Formula; System; Functional; Remark; Intrinsic-atomic-orbital (IAO) charge of Hf (ground state) [e]
a-HfO2 on monolayer MoS2; "Hf atom (bonded to 5 O at 1.93 to 2.13 Å; 2.6 Å from the defect's centre; 2.2 Å into the amorphous HfO2 from the interface) at an O vacancy (charge +2; 2.1 Å into the amorphous HfO2 from the interface) in a stack"; HSE06 on HSE06+D3(BJ) geometries; one small model of the interface; 1.55
amorphous Hf0.5Zr0.5O2/amorphous SiO2 heterostructure; "Hf atom (bonded to 6 O at 2.01 to 2.40 Å; 5.9 Å into the amorphous Hf0.5Zr0.5O2 from the interface) in a stack"; DFT-HSE06; one small model of the interface; 1.56
amorphous HfO2 on amorphous InGa3Zn2O8; "Hf atom (bonded to 6 O at 2.03 to 2.25 Å; 1.1 Å into the amorphous HfO2 from the interface) in a stack"; DFT-HSE06; one small model of the interface; 1.57
monoclinic HfO2(001) on amorphous SiO2; "Hf atom (bonded to 7 O at 2.05 to 2.27 Å; 2.6 Å from the defect's centre; 1.0 Å into the monoclinic HfO2 from the interface) at an O vacancy with added 2 H (charge +4; 0.9 Å into the amorphous SiO2 from the interface) in a stack"; DFT-HSE06; "one small model of the interface; includes a wider rearrangement of the stack; atoms move off their sites; the passivant doesn't stay bonded at the defect; the defect has rebonded away from its first site"; 1.64
a-HfO2 on monolayer WSe2; "Hf atom (bonded to 7 O at 1.99 to 2.26 Å; 2.2 Å into the amorphous HfO2 from the interface) in a stack"; HSE06 on HSE06+D3(BJ) geometries; one small model of the interface; 1.57
HfO2/SiO2 on Si(001) (model 2); "Hf atom (bonded to 7 O at 2.02 to 2.79 Å; 4.2 Å into the amorphous HfO2 from the SiO2/HfO2 interface nearest the channel's upper face) in a stack"; DFT-HSE06; one small model of the interface; 1.58
amorphous HfO2/amorphous Al2O3 heterostructure; "Hf atom (bonded to 6 O at 2.01 to 2.40 Å; 2.3 Å from the defect's centre; 4.8 Å into the amorphous HfO2 from the interface) at an O vacancy (charge +2; 3.1 Å into the amorphous HfO2 from the interface) in a stack"; DFT-HSE06; one small model of the interface; 1.56
amorphous HfO2/amorphous In3GaZn2O8 heterostructure; "Hf atom (bonded to 6 O at 2.02 to 2.25 Å; 0.1 Å into the amorphous In3GaZn2O8 from the interface) in a stack"; DFT-HSE06; one small model of the interface; 1.62
amorphous HfO2/amorphous InGaZn4O7 heterostructure; "Hf atom (bonded to 5 O at 2.02 to 2.42 Å and 1 N at 2.16 Å; bonded to the added N; 0.3 Å into the amorphous HfO2 from the interface) at an O vacancy with added NH (charge 0; 1.2 Å into the amorphous InGaZn4O7 from the interface) in a stack"; DFT-HSE06; one small model of the interface; 1.48
amorphous La2O3/amorphous HfO2 heterostructure; "Hf atom (bonded to 7 O at 1.94 to 2.76 Å; 0.8 Å into the amorphous HfO2 from the interface) in a stack"; DFT-HSE06; one small model of the interface; 1.51
HfO2/GaAs(110); "Hf atom (bonded to 5 O at 1.97 to 2.24 Å and 1 As at 2.91 Å; 1.9 Å into the amorphous HfO2 from the interface) in a stack"; DFT-HSE06; one small model of the interface; 1.53